yttrium tantalum oxide (YTaO$_4$) [Pmn2$_1$, No. 31], (100) face, 3.5 Å slab / DFT-r2SCAN / ionization potential (IP) 6.12 eV
lanthanum copper gallium germanide (LaCu$_2$GaGe) [P4/nmm, No. 129], (100) face, 8.4 Å slab / DFT-r2SCAN / WF 3.99 eV